Computed values

| formula | space group | system | theory | calculated lowest direct band-gap energy E_dir [eV] |
|---|---|---|---|---|
| PbAlS2F | P4/mmm | shear strain of +4.5% between the [001] and [100] directions | HSE06@PBE | 1.248 |
| YGaAlN3 | Cm | uniaxially strained by -0.75% along [001] | HSE06@PBE | 3.745 |